Simulation summary

[r2SCAN] Sc3Ge2 [#127], (201) surface plane: WF = 3.8 eV